Simulation summary

LAK on r2SCAN geometries gives an O atom (bonded to 4 In; 3.31 Å from the defect) at an O vacancy holding one H (charge +1; as H on metal; the missing O was bonded to 2 Ga and 1 Zn; nearest metals Ga at 1.8 Å, Zn at 1.9 Å, Ga at 2.8 Å, Ga at 3.2 Å and In at 3.5 Å) in amorphous In-Ga-Zn oxide (In:Ga:Zn = 10:1:1) (remark: such values missed their lab check; a learned potential made the glass) a ¹⁷O quadrupole coupling constant (C_Q) of 1.77 MHz.